Simulation summary

hexagonal Mg(10-10) on a triclinic Fe3Al2Si3(001) substrate by r²SCAN+rVV10 (remark: this method failed a lab check: work of separation) => interface separation energy 2.27 J/m2